{"formula": "amorphous InGaZnO4 (cooled at 270 K/ps)", "case": "Zn atom (bonded to 4 O; 3.81 Å from the defect) at an O vacancy holding one H (charge +1; as H on metal; the missing O was bonded to 2 In and 1 Ga; nearest metals Ga at 1.5 Å, In at 2.2 Å, In at 2.7 Å, Ga at 3.5 Å and Ga at 3.6 Å)", "xc": "r²SCAN", "remark": "not checked against measurements; a learned potential made the glass; without the cell's charged background, about 0.2 eV higher per unit of positive charge; with the core hole its sign may differ", "ΔEB(Zn 1s, initial state) with respect to the pristine-film Zn average [eV]": 0.22, "ΔEB(Zn 1s, initial state) with respect to the same site in the defect-free cell [eV]": -0.04}